{"compound": "amorphous InGaZnO₄ generated with a cooling rate of 270 K/ps", "system": "O atom (neighbours Ga at 1.80 Å (which has 4 O), Ga at 1.85 Å (4 O), In at 2.24 Å (6 O)), pristine, quenched model 2, 1 eV broadening, energies calibrated against the measured ZnO peak", "method": "r2SCAN with a full core hole", "remark": "such values missed their lab check; a learned potential made the glass", "X-ray absorption onset E_onset at the O K edge (0.25 Mb criterion) [eV]": 532.47, "normalized first moment of the O K-edge XAS spectrum over 528–548 eV [eV]": 538.55, "energy of the 1st of 2 peaks in the oxygen K-edge X-ray absorption spectrum [eV]": 534.7, "position of the 2nd of 2 oxygen K-edge absorption peaks [eV]": 541.0}